DFT results

Q: What does r2SCAN+rVV10 give for Cr$_{i}$ in triclinic ordered GeSe$_{0.25}$S$_{0.75}$ (P$\bar{1}$) (atomically ordered alloy) (remark: a lower state may be missing)?
A: The local moment on the Cr atom (charge +2, in its PAW sphere) is 3.16 μB, the local moment on the Cr atom (charge +1, in its PAW sphere) is 3.49 μB, the local moment on the Cr atom (charge 0, in its PAW sphere) is 3.14 μB and the local moment on the Cr atom (charge -1, in its PAW sphere) is 2.89 μB.